Crystal & Space group & Method & Remark & Result \\
\hline
Hf₂WTi₂N₅ & Imm2, no. 44 & DFT-LDA & doubtful: it includes the strain energy of another functional's geometry & formation energy from the elements -1.98 eV/atom \\
Ca₂CuNiO₆ & P4/mmm, no. 123 & SevenNet-l3i5 (machine-learned potential) & - & cell volume per atom 11.0 Å^3/atom \\